## TaNi5 (space group P-62m), -1.5% uniaxial strain along [0001]
MACE-MPA-0 (machine-learned potential) results
volume: 11.8 Å³/atom

## CoRh3Si8 (space group P422)
SevenNet-l3i5 (machine-learned potential) results
volume: 13.7 Å³/atom

## Ru3NiAl4 (space group Pmmm, #47)
DFT (r2SCAN) results
volume: 12.9 Å³/atom

## In5NP4 (space group R3m, #160)
SevenNet-0 (machine-learned potential) results
volume: 24.1 Å³/atom

## BaCdCu2Zn (space group I-4m2)
r2SCAN+SOC results
volume: 21.7 Å³/atom

## anti-CdI2-type Ti2O (space group P-3m1)
DFT-LDA results
volume: 11.6 Å³/atom

## CrSnO4 (space group Cmmm, #65)
DFT (r2SCAN) results
volume: 10.8 Å³/atom

## BaBi2O4 (space group C2/m, #12), under an applied pressure of 3 GPa
MACE-MPA-0+D3(BJ) (machine-learned potential) results
volume: 18.0 Å³/atom

## IrRhIn2 (space group Fm-3m)
DFT (r2SCAN) results
volume: 16.6 Å³/atom

## Ru2Al3 (space group P-3m1)
optB88-vdW results
volume: 15.6 Å³/atom

## BaAg2HfSe3S (space group P1, #1)
BEEF-vdW results
volume: 29.0 Å³/atom

## PbSn3Se3S (space group Amm2, #38)
PET-OMat-S (machine-learned potential) results
volume: 27.8 Å³/atom

## Cs2NaZnF6 (space group Fm-3m), at 8 GPa
DFT (r2SCAN) results
volume: 14.4 Å³/atom

## BaMn2NAs (space group I4mm, #107)
DFT (PBEsol) results
volume: 16.1 Å³/atom

## LaYGaGe (space group C2, #5)
hybrid DFT (HSE06) results
volume: 25.5 Å³/atom

## Cs2MnI5Br (space group I4mm, #107)
MS-PBEl results
volume: 47.5 Å³/atom